Simulation summary

C12H8AgF3N2O4S in P-1, #2; HSE06; computed VBM–CBM gap 3.25 eV
NaCeBe2H8 in R-3, #148; r2SCAN; splitting between the top valence band and the next same-spin band 2.19 eV; energy separation between the spin-up and spin-down valence-band maxima 2.17 eV
CuIn8 in I4/mmm, #139; r2SCAN; R at λ = 450 nm 89 %; R at λ = 550 nm 90 %; R at λ = 633 nm 90 %; R at λ = 650 nm 90 %
LiCeSn2 in Cmcm, #63; r2SCAN; magnetic moment per atom 0.00 μ_B/atom
Zr5Ni in Cm; r2SCAN; ρλ product along the least favorable axis 20.2 ×10⁻¹⁶ Ω m²
Nb5B2S2 in Cmce, #64; r2SCAN; average interband dielectric loss factor ε″ over the 800–2500 nm band 45
MgCoNi in Imma, #74; r2SCAN; average Bader volume per Mg atom 5.7 Å3; average Bader volume per Co atom 16.4 Å3; average Bader volume per Ni atom 17.5 Å3
SrSiO3 in P212121, #19; r2SCAN; minimum silicon–oxygen bond distance d_min 1.60 Å; minimum strontium–oxygen bond distance d_min 2.46 Å
Sc2MgIn in Fm-3m, #225; r2SCAN; E_f -0.35 eV per atom
Co2RhIr in P4mm; r2SCAN; absolute local spin moment on Co including SOC 2.07 μ_B; absolute local spin moment on Rh including SOC 0.46 μ_B; absolute local spin moment on Ir including SOC 0.35 μ_B
Sr2InBi4 in I4/mmm, #139; r2SCAN+rVV10; V/N 33.9 A^3/atom
HfPd2Zn in Fm-3m, #225; r2SCAN; unscreened Drude plasma energy 5.69 eV; lowest-energy plasmon 12.89 eV; negative of the ratio of the real to the imaginary part of the permittivity at 633 nm 0.62; opaque-surface solar absorptance α_sol 37 %; T_vis of a 10 nm film 55 %; average interband dielectric loss factor ε″ over the 800–2500 nm band 35